Calculated properties

1. GaSb2SeS3Cl (P21/m): r2SCAN+rVV10 magnetization M 0.00 μB/atom
2. CuHgBe2InTe5 (P1): DFT (r2SCAN) magnetization M 0.00 μB/atom
3. orthorhombic KSCN: r2SCAN+rVV10 magnetization M 0.00 μB/atom
4. Ti3Ge2N2 (No. 164): DFT (r2SCAN) magnetization M 0.00 μB/atom